{"formula": "BaSrCoWO6", "sg": "F-43m", "xc": "OFR2", "remark": "not the ground state", "electronic DOS in a window of about ±0.4 eV centered on the Fermi energy [states/eV per atom]": 0.344, "spin polarization near the Fermi level [%]": -92.14, "highest spin magnetic moment among all atomic sites [μB]": 2.602}